Simulation summary

[SevenNet-l3i5 (machine-learned potential)] LaRu3GeSi (P6/mmm) (remark: doubtful): configurational energy (P6̄c2 ordering taken as zero) = -20.24 meV atom⁻¹